| Compound | Space group | Functional | Result |
|---|---|---|---|
| Ca2Co2O5 | Pbcm | r2SCAN+U | resistivity–mean free path product along the worst axis 93.2 ×10⁻¹⁶ Ω m²; spin polarisation of the current -100 % |
| VRu2Rh | P4/mmm | r2SCAN meta-GGA | interband part of Im ε(ω) at a photon energy of 0.5 eV 99; interband part of Im ε(ω) at a photon energy of 0.75 eV 69; interband part of Im ε(ω) at a photon energy of 1 eV 64; interband part of Im ε(ω) at a photon energy of 1.25 eV 58; interband part of Im ε(ω) at a photon energy of 1.5 eV 49; interband part of Im ε(ω) at a photon energy of 2 eV 52 |
| orthorhombic SrMoON2 | No. 26 | r2SCAN meta-GGA | m_e* along a 0.40 m₀; electron effective mass along c 0.94 m₀; conduction-band effective mass along b 5.2 m₀ |
| monoclinic BiRuTe | No. 14 | HSE06 hybrid DFT | computed band gap E_g 0.82 eV |
| rhombohedral Au4ZnGa2 | No. 166 | r2SCAN meta-GGA | ω_p 7.77 eV; root-mean-square Fermi velocity 12.5 ×10⁵ m/s; ρλ 10.4 ×10⁻¹⁶ Ω m²; minimum plasma frequency 7.32 eV; largest principal plasma frequency 7.98 eV; resistivity × MFP along the best axis 9.85 ×10⁻¹⁶ Ω m² |
| tetragonal TiPt7Si2 | No. 139 | r2SCAN meta-GGA | N(E_F) with SOC 0.28 per eV per atom; atomisation energy per atom including spin-orbit effects 5.81 eV atom⁻¹ |
| TaRhPt | Imm2 | r2SCAN meta-GGA | unscreened intraband plasma energy 5.38 eV; minimum Drude plasma frequency over polarization directions 4.12 eV; fraction of incident sunlight absorbed by an opaque specimen 41 %; VLT (10 nm film) 22 %; width of the hyperbolic frequency range 0.00 eV; mean imaginary dielectric constant ε₂ due to interband transitions at wavelengths of 800 to 2500 nm 37 |
| C14 LuMg2 | - | r2SCAN meta-GGA | interband part of Im ε(ω) at a photon energy of 0.5 eV 136; interband part of Im ε(ω) at a photon energy of 0.75 eV 64; interband part of Im ε(ω) at a photon energy of 1 eV 32; interband part of Im ε(ω) at a photon energy of 1.25 eV 16; interband part of Im ε(ω) at a photon energy of 1.5 eV 8.7; interband part of Im ε(ω) at a photon energy of 2 eV 7.8 |
| tetragonal KBe4P3 | No. 123 | r2SCAN shifted to the HSE06 gap | computed energy difference ΔE (absorption onset minus band gap) 0.33 eV; photon energy hν at the 10 per micron onset of direct absorption 4.03 eV; optical absorption coefficient for vertical transitions at a wavelength of 589 nm 3.1 per μm; photovoltaic efficiency limit of a 0.5 μm film from direct optical transitions 21.2 % |
| monoclinic Sn(SO4)2 | No. 14 | r2SCAN meta-GGA | effective mass of electrons 0.66 m₀ |
| C6H7ClO4S | P212121 | r2SCAN+rVV10 | ⟨q_Bader⟩(C) 0.15 e; ⟨q_Bader⟩(H) 0.08 e; ⟨q_Bader⟩(O) -1.29 e; ⟨q_Bader⟩(S) 3.93 e; ⟨q_Bader⟩(Cl) -0.25 e |
| LiTl3Pu2S6 | C2/m | r2SCAN+rVV10 shifted to the HSE06 gap | long-wavelength index of refraction 2.85; high-frequency relative permittivity 8.10; real refractive index (589 nm) 3.29; long-wavelength birefringence 0.147; birefringence at 589 nm 0.357; photon energy hν at the 1 per micron onset of direct absorption 1.55 eV |